DFT results

Crystal & Space group & Case & Functional & Remark & VBM depth below vacuum [eV] & experiment \\
\hline
molybdenum disulfide (MoS2) & - & 2D sheet & DFT (r2SCAN) & - & 6.1 & - \\
antifluorite lithium selenide & - & (111)-oriented surface, thickness t = 10.3 Å & DFT-PBEsol & - & 4.6 & - \\
ferroelectric orthorhombic zirconia & - & (100)-oriented surface, thickness t = 10.5 Å & DFT-PBEsol & - & 7.3 & - \\
monoclinic antimony trisulfide (Sb2S3) & #12 & 2D sheet, 3-layer-thick film & PBEsol+D3(BJ) & doubtful & 5.6 & - \\
MoO2Br2 & - & Cl substituting for O (site 2 of 2) in a sheet, 12.5% Cl & HSEsol & - & 6.8 & - \\
w-BN & P63mc & (10-10) surface, 13.3 Å film & PBE0@PBE & - & 7.7 & - \\
strontium sulfide (SrS) & - & (001) thin film, approximately 9 Å thick, with Pb on the outermost Sr sites & DFT (LDA) & - & 4.7 & - \\
In2AlAs3 & I-4m2 & (100) surface, 8.4 Å film & HSE06@PBE & - & 5.3 & - \\
rhombohedral GST124 (GeSb2Te4) & #160 & 2D sheet, thickness 1 layer & DFT (r2SCAN) & doubtful & 5.2 & - \\
diamond-cubic Ge & Fd-3m & (111) surface, 16.6 Å film, hydrogen-capped & DFT (LDA) & - & 3.9 & - \\
CuPt-ordered GaAs0.5Sb0.5 & #160 & (11-20)-oriented surface, thickness t = 8.3 Å & DFT-PBE & - & 4.6 & - \\
cesium iodide (CsI) & - & (001) thin film, approximately 8 Å thick, with Tl on the outermost Cs sites & DFT-PBE & - & 5.8 & - \\
greenockite (cadmium sulfide) & - & (10-10)-oriented surface, thickness t = 14.5 Å & PBE0@PBE & - & 7.0 & CdS (P63mc): ionisation energy 7.21 eV \\
In4GaP5 & R3m & (11-20) surface, 8.2 Å film & HSE06+D3(BJ)-ATM & - & 5.7 & - \\
orthorhombic Ge2Si & #31 & (100)-oriented surface, 8.0-Å-thick slab passivated with hydrogen & DFT-PBE & - & 4.6 & - \\
orthorhombic Sr3P4 & #43 & (010)-oriented surface, thickness t = 8.6 Å & DFT (r2SCAN) & - & 3.2 & - \\
monoclinic ordered GeSe0.5Te0.5 & #8 & (010)-oriented surface, thickness t = 8.1 Å & hybrid DFT (HSE06) & - & 5.2 & - \\
Sn2GeSSe5 & - & 2D sheet & DFT-PBEsol & doubtful & 5.9 & - \\
cubic aluminum nitride & #216 & (110)-oriented surface, thickness t = 4.6 Å & HSE06@PBE & - & 6.0 & AlN (P63mc): ionisation energy 9.5 eV (air-exposed epitaxial film, unchanged after sputter and anneal, synchrotron ARUPS) \\
trigonal ordered Cd0.5Hg0.5Te & #156 & (11-20)-oriented surface, thickness t = 9.2 Å & DFT (r2SCAN) & - & 5.5 & - \\
In2TeSe & R3m & sheet, 1 layer & PBE+D3(BJ) & doubtful & 5.3 & - \\
magnesium iodide (MgI2) & - & Br on the I site in a sheet, 1 out of 24 & DFT-PBEsol & - & 6.6 & - \\
zinc-blende aluminum phosphide & - & (110)-oriented surface, thickness t = 5.8 Å & DFT-PBE & - & 5.6 & - \\
rhombohedral ordered GaAs0.4Sb0.6 & #160 & (11-20)-oriented surface, thickness t = 8.5 Å & DFT-PBEsol & - & 4.7 & - \\